Calculations on the reaction As-As + HCl → As-Cl + H-As of one molecule with one As-As bond in amorphous As2Se3 network (at one 2.48 Å bond picked as typical, with the attacked As bonded to 2 Se and 1 As, and the leaving As to 2 Se and 1 As at angles of 97° and 102° to the bond, at the transition state) with r²SCAN+rVV10 (remark: a learned potential made the glass; the attacked bond doesn't fully break) yield a Bader charge of the attacked As of 0.50 e, a Bader charge of the leaving As of 0.43 e, a Bader charge of the molecule's Cl of -0.60 e and a Bader charge of the transferred H of 0.00 e.